{"compound": "the Σ29 (520)[001] symmetric tilt grain boundary in bcc W", "method": "GGA-PBEsol", "remark": "not checked against measurements", "work of separation [J/m^2]": 5.49}
{"compound": "Σ5 (210) symmetric tilt boundary with [001] tilt axis in face-centered cubic rhodium", "method": "r²SCAN", "remark": "not checked against measurements", "work of separation [J/m^2]": 4.15}